Simulation summary

Task: estimate the PBEsol+D3 result for Ag2AlGaS4 in C2 (remark: doubtful: it includes the strain energy of another functional's geometry).
Answer: energy relative to the composition-weighted average of AgGaS2 and AgAlS2 in their I-42d forms 1.685 meV atom⁻¹